Calculated properties

Q: What does SevenNet-l3i5+D3(BJ) (machine-learned potential) give for monoclinic C4H3RuO4P (Cc) (remark: doubtful: it relaxed to a cell whose proportions differ from the given one's by over 8%)?
A: The atomic volume is 15 A^3/atom.

Q: What does PET-MAD-S 1.6 (machine-learned potential) give for Nb3Al2Mo4 (P-3m1) (-4.5% uniaxial strain along [1-100])?
A: The strain energy per atom is 23.50 meV atom⁻¹ and the uniaxial stress (tension positive) is -10.39 GPa.